With PBEsol, we obtain for a coherent, periodic (111) multilayer of perovskite-phase SrTiO3 and SrZrO3 (2:2 cation layers per repeat, no external stress) (remark: not checked against measurements) a ΔE vs. 0.5 SrTiO3 (perovskite) + 0.5 SrZrO3 (perovskite) of 85.7 meV per formula unit.